formula; space group; system; functional; surface energy σ [J/m2]; observed
monoclinic Al2O3; P2/m; (100) facet; r²SCAN; 0.8; Al2O3 (phase not stated): mean surface energy = 0.905 J/m² (polycrystal)
Cu3BeTe4; I-42m; (100) surface; r²SCAN+rVV10; 0.5; -